* diamond cubic Si, (Clᵢ–C_{Si}) defect complex, charge -1, Cs but nearly C3v symmetry, local vibrational mode: the 2nd highest of 3: HSE06 at r²SCAN's lattice ω_harm (64-site cell, 1 k-point) 712 cm-1
* β-Si₃N₄(0001) with 6.0 NH₂/nm² and 6.0 NH/nm², band of the N-H stretch of hydrogen-bonded NH bonded to two Si (2 modes per cell) at the reacting site after the step N-H* + SiMe2(NMe2)2 → N-SiMe2(NMe2)* + HNMe2, 1.5 nm² cell: PBEsol (remark: such values missed their lab check in r2SCAN+rVV10; the product may have lower forms) intensity-weighted mean harmonic frequency 3123 cm-1
* amorphous SiO₂ surface carrying 4.1 × 10¹⁴ OH/cm², band of the umbrella of CH3 bonded to C (one mode per cell) at the reacting site after the step O-H* + Si(nPr)(OMe)3 → O-Si(nPr)(OMe)2* + MeOH, 1.5 nm² cell: rev-vdW-DF2 (remark: such values missed their lab check in r2SCAN+rVV10; one small patch, and a learned potential made the glass; the product may have lower forms) band position (harmonic approximation) 1362 cm-1
* hydroxylated m-HfO₂(1̄11) surface (OH coverage: 2.3 nm⁻² terminal, 2.3 nm⁻² bridging), band of the bend of OH bonded to two Hf (the 2nd highest in wavenumber of 5 such; one mode per cell) at the reacting site after the step O-H* + HfBr4 → O-HfBr3* + HBr, 1.3 nm² cell: PBEsol (remark: such values missed their lab check in r2SCAN+rVV10; the product may have lower forms) band position (harmonic approximation) 1031 cm-1
* Ge(100)-(2×1), with one H on each dimer atom, band of the torsion of CH3 bonded to N (4 modes per cell) at the reacting site after the step Ge-H* + Hf(NEtMe)4 → Ge-Hf(NEtMe)3* + HNEtMe, 1.3 nm² cell: rev-vdW-DF2 (remark: the product may have lower forms) intensity-weighted mean harmonic frequency 290 cm-1
* InGaZnO₄ (#10), Al_{Zn} center, Ga and Zn ordered in rows, charge +1, Cs symmetry, local vibrational mode: the 2nd highest of 2: PBEsol at r²SCAN's lattice (remark: its lab check passed, but had no case like this; may lie within the host's longitudinal optical band) harmonic wavenumber ν̃ 693 cm-1
* gaseous SbS2, name: antimony disulfide: ωB97X-D3(BJ) vibrational wavenumber in the harmonic approximation (mode 1 out of 3, lowest first) 132 cm-1, vibrational wavenumber in the harmonic approximation (mode 2 out of 3, lowest first) 416 cm-1, vibrational wavenumber in the harmonic approximation (mode 3 out of 3, lowest first) 469 cm-1
* clean Si0.25Ge0.75(001)-2×1, band of the antisymmetric Si-H stretch of SiH3 bonded to Si (one mode per cell) at the reacting site after the step SiH4(g) → SiH3* + H* (at the two atoms of one dimer (bare Si and bare Si)), 2.5 nm² cell: PBEsol (remark: the product may have lower forms) band position (harmonic approximation) 2148 cm-1
* bixbyite In₂O₃ (#206), (Va_{In}–N_{O}) defect complex, charge +2, C1 symmetry, local vibrational mode: the 2nd highest of 3 found about its light atoms, an asymmetric O-N-O stretch: RPBE at r²SCAN's lattice (remark: its lab check passed, but had no case like this; the defect has a further local mode, which wasn't calculated) harmonic wavenumber ν̃ 1159 cm-1
* ordered Hf₀.₅Zr₀.₅O₂ (#7), (Hᵢ–Ga_{Hf}) defect complex, polar orthorhombic phase, Hf and Zr in alternate (001) planes, charge -2, C1 symmetry, local vibrational mode: the 3rd highest of 3: RPBE at r²SCAN's lattice (remark: the structure may be metastable in r2SCAN) harmonic wavenumber ν̃ 1075 cm-1
* wurtzite GaN, (O_{N}–Be_{Ga}) defect complex, charge 0, C3v symmetry, local vibrational mode: the 2nd highest of 4, 2-fold degenerate, in a phonon gap: RPBE at r²SCAN's lattice (remark: its lab check passed, but had no case like this) harmonic wavenumber ν̃ 482 cm-1
* AlN(101̄0) with 1 ML NH₂ atop surface Al and 1 ML H atop surface N (one per site), gain peak (mostly the antisymmetric C-H stretch of CH3 bonded to Si; the lower in wavenumber of 2 such) in the infrared difference spectrum (after less before, reacting groups only, field normal to the surface, 20 cm-1 line width) of the step N-H* + SiMe3(NMe2) → N-SiMe3* + HNMe2, 0.9 nm² cell: r²SCAN+rVV10 (remark: the product may have lower forms) band position (harmonic approximation) 3082 cm-1
* bare copper (111) substrate, band of the up-and-down vibration of H bonded to three Cu (one mode per cell) at the reacting site after the step aniline → NHPh* + H* (aniline dissociates at a bond to H), 0.9 nm² cell: rev-vdW-DF2 (remark: such values missed their lab check in r2SCAN+rVV10; the product may have lower forms) band position (harmonic approximation) 1066 cm-1
* hydrogen-covered (0001) face of 4H-SiC with bilayer-height steps, band of the bend of CH bonded to three Si (2 modes per cell) at the reacting site before the step H* + H* → H2(g) (at an atom of a step's edge and the lower terrace's nearest (C-H and Si-H); with very narrow terraces), 2.6 nm² cell: PBEsol intensity-weighted mean harmonic frequency 926 cm-1